Calculated properties

compound & symmetry & case & functional & remark & result \\
\hline
MnFePtNi & Pmm2, No. 25 & - & DFT (PBE) & doubtful & longest distance from Ni to its first shell of neighbours 2.750 Å \\
CoPdNiSi$_6$ & Imm2, No. 44 & +0.8% strain applied along the [010] axis & r2SCAN meta-GGA & - & longest distance from Ni to its first shell of neighbours 2.353 Å; mean transverse strain -0.318 % \\
FeCoPtNi & Pmmm, No. 47 & +0.75% strain applied along the [010] axis & DFT (PBEsol) & - & longest distance from Ni to its first shell of neighbours 2.592 Å; mean transverse strain -0.277 % \\
Ni3Cu3Sn2 & Pmm2 & +2% biaxial strain in the (100) plane & r2SCAN meta-GGA & - & longest distance from Ni to its first shell of neighbours 2.795 Å; strain normal to the (100) plane -1.780 % \\